We ran GGA-PBEsol on Zn<sub>Ti</sub><sup>0</sup> (next to 4 Ti and 12 Zn) in HfTi<sub>3</sub>Zn<sub>8</sub> in P3m1 (36-atom cell) and found that its mean outward shift of the defect site's first shell of neighbours is 0.016 Å and its largest shift of a host atom is 0.041 Å.
We ran HSE on a nanosheet of Ti<sub>2</sub>ZrMoTe<sub>8</sub> in P2/m (1 layer) (remark: not the ground state) and found that its work function is 5.04 eV.
We ran r²SCAN on the IrPtNi<sub>2</sub>Al<sub>4</sub>(100) surface in I4mm (6.1 Å film) and found that its mean distance to the nearest neighbour is 2.507 Å, its distance between the film's outermost nuclei is 4.342 Å and its shortest distance between two atoms is 2.404 Å.
When the (100) face of Ti<sub>3</sub>Al (trititanium aluminide) in I4/mmm (5.9 Å film) is calculated with HSE12s, the calculated band gap is 0.00 eV. As measured, bulk Ti3Al (P63/mmc) has a band gap of 0 eV (metallic, no gap).
We ran HSE on Cl substituting for O (3-fold site) in CaPt2AuO6 in C2/m (1 in 18) (remark: doubtful: it includes the strain energy of another functional's geometry) and found that its substitution energy is 1.86 eV.
When Ta<sub>W</sub> (site 5 of 5) in W<sub>5</sub>MoIr<sub>5</sub>Cu in Pm (1 in 10) is calculated with r2SCAN+SOC, the density of states within about 0.4 eV of the Fermi level is 0.583 states/eV per atom.
We ran r²SCAN on Ru<sub>Fe</sub> (site 8 of 8) in Fe<sub>8</sub>Co<sub>5</sub>Ni<sub>3</sub> in P4mm (6.25% Ru) and found that its lattice constant a is 2.859 Å, its lattice constant c is 22.57 Å, its mean distance from the doped site to its 14 nearest neighbours is 2.674 Å and its change in volume per atom is 0.692 %.
When YTaGe in P4/nmm is calculated with SevenNet-0 (machine-learned potential), the elastic constant C44 is 28.63 GPa, the Poisson's ratio (Hill average) is 0.399, the longitudinal speed of sound in a polycrystal is 3.505 km/s, the transverse speed of sound in a polycrystal is 1.437 km/s and the elastic Debye temperature is 174.9 K.
When the Ta<sub>3</sub>C<sub>2</sub>(11-20) surface in R-3m (6.2 Å film) is calculated with GGA-PBEsol, the surface energy is 3.82 J/m².
When As substituting for Si (next to 4 Hf, 2 Si and 3 Zr) in HfZrSi2 in Amm2 (1 in 12) is calculated with GGA-PBEsol, the substitution energy is 0.53 eV.
When a neutral Sn interstitial in SnCl2 in C2/m (27-atom cell, Cl-rich) is calculated with optB86b-vdW (remark: doubtful: it includes the strain energy of another functional's geometry), the formation energy is 4.78 eV.
When Ru<sub>Fe</sub> (10-fold site) in Fe<sub>2</sub>Te in P-3m1 (1 in 16) is calculated with rVV10, the substitution energy is 0.12 eV.
When MgPb<sub>2</sub>SSe<sub>2</sub> in P3m1 is calculated with r2SCAN+rVV10+SOC, the hole mass (harmonic mean over directions) is 0.174 m_e.
We ran GGA-PBEsol on the ScTa<sub>2</sub>Ga<sub>4</sub>(101) surface in I4/mmm (12.6 Å film) and found that its density of states within about 0.2 eV of the Fermi level is 0.597 states/eV per atom.
We ran rVV10 on Ge<sub>N</sub> (next to 1 C) in CuC<sub>2</sub>N<sub>3</sub> (copper(I) dicyanamide) in Cmcm (1 in 24) and found that its net spin moment of the cell is 1 μB and its largest spin moment on one atom is 0.093 μB.
We ran mBEEF on Vac<sub>N</sub><sup>0</sup> in V<sub>4</sub>CP<sub>2</sub>N in P-3m1 (32-atom cell) and found that its density of states within about 0.4 eV of the Fermi level is 0.505 states/eV per atom.
When a (001)-cut slab of PaCl<sub>4</sub> (protactinium tetrachloride) (about 8 Å thick) is calculated with HISS, the largest spin moment on one atom is 0.914 μB.
We ran r²SCAN on the (001) surface of Nb5Ru6Pd in Immm (19.1 Å film) and found that its mean distance to the nearest neighbour is 2.623 Å, its distance between the film's outermost nuclei is 17.58 Å and its shortest distance between two atoms is 2.476 Å.
We ran vdW-DF3-opt1 on the (100) surface of Ag2SnS2Se in Cmc21 (6.1 Å film) (remark: doubtful: it includes the strain energy of another functional's geometry) and found that its surface energy is 0.30 J/m².
When the neutral He interstitial in GaAsS₃Se in P1 (36-atom supercell, referenced to the pure elements) is calculated with r²SCAN, the formation energy is 0.58 eV.
We ran GGA-PBEsol on CrB-type yttrium monosilicide in Cmcm and found that its formation energy is -0.93 eV per atom. In experiments on YSi (Cmcm), the formation enthalpy is -135 kJ/mol (298 K).
When the (11-20) surface of ScHfN in P3m1 (4.8 Å film) is calculated with HSE, the calculated band gap is 0.00 eV.
We ran r²SCAN on the HfTi<sub>2</sub>MoN<sub>4</sub>(11-20) surface in P-3m1 (4.4 Å film) and found that its density of states within about 0.2 eV of the Fermi level is 0.731 states/eV per atom.
We ran SevenNet-0+D3(BJ) (machine-learned potential) on BaTl2O2 in R-3m and found that its volume is 23.1 Å³ per atom.